Ti3Ta2NbMo3Al3 (Cmm2) / optB88-vdW (remark: doubtful: it includes the strain energy of another functional's geometry) / TiNbMoAl–TiTaMoAl mixing energy (P4mm endmembers as reference) 0.171 meV per atom